First-principles data

Crystal  System  Method  Shortest hydrogen bond (Cl-H···O, from the adsorbate's H to the acceptor) [Å]  Largest change in Cl-H bond length on adsorption [Å]
HCl adsorbed on α-quartz SiO2(10-10) with 7.6 vicinal silanols per nm²  coverage 0.76 per nm², intact  r2SCAN+rVV10  1.63  0.056